ZrTe (P-6m2), +3% uniaxial strain along [1-100], other dimensions held by DFT (PBEsol) → mean Fermi velocity ⟨vF⟩ 2.727 10⁵ m/s, total energy per atom referenced to zero strain 8.774 meV atom⁻¹, uniaxial stress (+ tensile, − compressive) 3.953 GPa
RuIr3 (Pm-3m), on the lattice of FeIr3 by MS-B86bl (remark: doubtful) → mean Fermi velocity ⟨vF⟩ 7.035 10⁵ m/s
Ag₂NiAu (P4/mmm), P = 1.5 GPa by HSE06 hybrid DFT → mean Fermi velocity ⟨vF⟩ 7.152 10⁵ m/s
RuIr (P-3m1), -1% (0001) biaxial strain by vdW-DF → mean Fermi velocity ⟨vF⟩ 4.861 10⁵ m/s, total energy per atom referenced to zero strain 4.766 meV atom⁻¹, average in-plane stress (tensile positive) -5.686 GPa
InBi (P4/mmm), P = 1 GPa by TASK (remark: doubtful) → mean Fermi velocity ⟨vF⟩ 9.597 10⁵ m/s
Au3Cu (Pm-3m) by vdW-DF3-opt1 → mean Fermi velocity ⟨vF⟩ 8.482 10⁵ m/s
HfV₂In (P4/mmm), fixed HfZr₂In cell by OFR2 (remark: doubtful) → mean Fermi velocity ⟨vF⟩ 2.123 10⁵ m/s
L12 Pt₃Ag by WC → mean Fermi velocity ⟨vF⟩ 4.204 10⁵ m/s
ZrMoN₂ (P4/mmm) by DFT-LDA (remark: doubtful) → mean Fermi velocity ⟨vF⟩ 5.040 10⁵ m/s
NiCuIn₂ (P-6m2) by DFT-LDA (remark: doubtful) → mean Fermi velocity ⟨vF⟩ 5.506 10⁵ m/s
B2 CoGa (Pm-3m) by r2SCAN-L → mean Fermi velocity ⟨vF⟩ 2.557 10⁵ m/s
WAgCoCu (F-43m) by DFT-LDA → mean Fermi velocity ⟨vF⟩ 1.955 10⁵ m/s, spin polarisation near the Fermi level -32.69 %
NbAg2 (Immm) by vdW-DF2 (remark: doubtful) → mean Fermi velocity ⟨vF⟩ 3.057 10⁵ m/s
Sr₂PtCd (R3m) by r2SCAN meta-GGA (remark: doubtful) → mean Fermi velocity ⟨vF⟩ 4.817 10⁵ m/s
alpha-NiS (P6₃/mmc), -2.25% (0001) biaxial strain by DFT-LDA (remark: doubtful) → mean Fermi velocity ⟨vF⟩ 3.517 10⁵ m/s
TiAu₂ (I4/mmm), -1.5% (110) biaxial strain by AM05 → mean Fermi velocity ⟨vF⟩ 1.607 10⁵ m/s